Q: What does DFT-PBEsol give for Mn₂STe in I-42d (remark: not the ground state)?
A: The lowest optical phonon at the zone centre (negative if imaginary) is 53.96 cm⁻¹.

Q: What does PET-MAD-S 1.6 (machine-learned potential) give for Cu2Zn2SSe3 in Cmmm?
A: The lowest optical phonon at the zone centre (negative if imaginary) is -146.8 cm⁻¹.

Task: estimate the SevenNet-0 (machine-learned potential) result for IrPt8 in I4/mmm.
Answer: lowest optical phonon at the zone centre (negative if imaginary) 44.18 cm⁻¹

Task: estimate the PET-OMat-S (machine-learned potential) result for PdCu5P in P4/mmm.
Answer: lowest optical phonon at the zone centre (negative if imaginary) 102.4 cm⁻¹

Task: estimate the DFT-r2SCAN result for NaCs₂P in P6₃/mmc.
Answer: lowest optical phonon at the zone centre (negative if imaginary) 33.13 cm⁻¹

Q: What does SevenNet-0 (machine-learned potential) give for TaNiCo₈Nb₂ in P3m1?
A: The lowest optical phonon at the zone centre (negative if imaginary) is 42.21 cm⁻¹.

Q: What does DFT-PBEsol give for WAgCoCu in F-43m?
A: The lowest optical phonon at the zone centre (negative if imaginary) is 140.4 cm⁻¹.

Q: What does DFT-PBEsol give for ZrHf in P-6m2 (+1% biaxial strain in the (0001) plane)?
A: The lowest optical phonon at the zone centre (negative if imaginary) is 82.86 cm⁻¹.

Task: estimate the HSE03 result for NiRu₂W₃ in P4/mmm.
Answer: lowest optical phonon at the zone centre (negative if imaginary) 81.22 cm⁻¹

Task: estimate the PET-OMat-S (machine-learned potential) result for Sn₄Ag₂Au in C2/m.
Answer: lowest optical phonon at the zone centre (negative if imaginary) 31.99 cm⁻¹

Q: What does DFT-PBEsol give for AlRu₁₂Si₃ in P4/mmm?
A: The lowest optical phonon at the zone centre (negative if imaginary) is -77.70 cm⁻¹.

Q: What does PET-OMat-S (machine-learned potential) give for Al₆TaTi in C2/m?
A: The lowest optical phonon at the zone centre (negative if imaginary) is 144.6 cm⁻¹.